Calculated properties

Task: estimate the HSE06 result for LiPtIn2 (space group Fm-3m).
Answer: average DOS within approximately ±0.2 eV of the Fermi level 0.202 states/eV per atom and average Fermi velocity 13.47 10⁵ m/s

Task: estimate the r2SCAN result for monoclinic intermetallic TaVW2 (space group P2/m, No. 10).
Answer: average DOS within approximately ±0.2 eV of the Fermi level 0.861 states/eV per atom, average Fermi velocity 4.733 10⁵ m/s, polarization-averaged intraband plasma energy 7.083 eV and mean ρ_0 × λ over crystal directions 6.584 10⁻¹⁶ Ω m²

Task: estimate the r²SCAN+rVV10 result for tetragonal Os6AlSi (osmium aluminum silicide) (space group P4/mmm, No. 123).
Answer: average DOS within approximately ±0.2 eV of the Fermi level 1.397 states/eV per atom

Task: estimate the TPSS result for orthorhombic intermetallic VIr3 (space group Pmmn, No. 59).
Answer: average DOS within approximately ±0.2 eV of the Fermi level 0.576 states/eV per atom

Q: What does r2SCAN give for orthorhombic Ca2BiSb2 (calcium bismuth antimonide) (space group Immm, No. 71) ((100)-plane biaxial strain: +1.2%)?
A: The average DOS within approximately ±0.2 eV of the Fermi level is 0.413 states/eV per atom, the E(ε) − E(0) is 1.911 meV per atom and the average in-plane stress (tensile positive) is 0.764 GPa.

Task: estimate the HSEsol+SOC result for monoclinic Mo3TaCN (space group Cm, No. 8).
Answer: average DOS within approximately ±0.2 eV of the Fermi level 0.401 states/eV per atom

Q: What does HSE06 give for trigonal ordered Sn0.5Ge0.5 (space group P3m1, No. 156)?
A: The average DOS within approximately ±0.2 eV of the Fermi level is 0.073 states/eV per atom.

Q: What does PBEsol give for tetragonal intermetallic BaAl4 (space group I4/mmm, No. 139)?
A: The average DOS within approximately ±0.2 eV of the Fermi level is 0.279 states/eV per atom, the G_H is 34.38 GPa, the VRH Young's modulus is 85.55 GPa, the elastic modulus C11 is 92.68 GPa, the elastic modulus C12 is 30.86 GPa and the elastic modulus C13 is 35.52 GPa.